Formula; Case; Functional; Remark; min. d(Cl–La), adsorbate Cl to surface La [Å]; Length of the shortest Cl-H···F H-bond, measured from the adsorbate H atom to the acceptor [Å]; Largest change in Cl-H bond length on adsorption [Å]
HCl adsorbed on fluorinated hexagonal La2O3(0001), with 15.0 F per nm²; molecularly adsorbed at 0.83 per nm²; r²SCAN+rVV10; "one of several forms of this termination; the surface is metastable, as it has a lower form; at best metastable, as a reacted form is lower in r2SCAN+rVV10"; 3.17; 1.82; 0.025